Simulation summary

* Zr_Ge-doped rutile-type GeO2 (P42/mnm) at 4.17% Ge-site occupancy (1.5×10^21 cm^-3), periodic array of neutral dopants, at the undoped r2SCAN lattice, site symmetry mmm: r2SCAN (remark: not checked against measurements) mean nearest-neighbour distance of zirconium 2.035 Å, smallest interatomic separation between Zr and its nearest neighbors (NN) 2.035 Å, largest distance from Zr to a nearest neighbor 2.036 Å, magnitude of the Zr off-centring from the lattice site 0.00 Å, average distance from the original host atom to its nearest neighbors before substitution 1.888 Å